Computed values

According to SevenNet-l3i5+D3(BJ) (machine-learned potential), rhombohedral Mg2PI (#160) has an elastic modulus C11 of 63.66 GPa, an elastic modulus C12 of 38.39 GPa, an elastic modulus C13 of 17.96 GPa, an elastic modulus C33 of 59.29 GPa and an elastic modulus C44 of -0.73 GPa.

At the LDA level, AlYO3 (P3m1) (remark: doubtful: the cell is unstable against strain in DFT) shows an elastic modulus C11 of 273.8 GPa, an elastic modulus C12 of 157.8 GPa, an elastic modulus C13 of 77.79 GPa, an elastic modulus C33 of 96.27 GPa and an elastic modulus C44 of 65.38 GPa.

At the PBE+D3(BJ) level, tetragonal tin zinc oxide SnZnO2 (#99) (remark: doubtful: the cell is unstable against strain in DFT) shows an elastic modulus C11 of 90.75 GPa, an elastic modulus C12 of 83.98 GPa, an elastic modulus C13 of 9.69 GPa, an elastic modulus C33 of 20.34 GPa and an elastic modulus C44 of -5.15 GPa.

According to PET-OMAD-S (machine-learned potential), hexagonal calcium disilicide (#191) (constrained to the BaSi2 lattice) has an elastic modulus C11 of 15.57 GPa, an elastic modulus C12 of 93.42 GPa, an elastic modulus C13 of -0.09 GPa, an elastic modulus C33 of 27.10 GPa and an elastic modulus C44 of 3.29 GPa.

At the PET-OMAD-S (machine-learned potential) level, tetragonal Cu2PbGeSe4 (#82) shows an elastic modulus C11 of 63.65 GPa, an elastic modulus C12 of 51.10 GPa, an elastic modulus C13 of 50.90 GPa, an elastic modulus C33 of 70.02 GPa and an elastic modulus C44 of -22.42 GPa.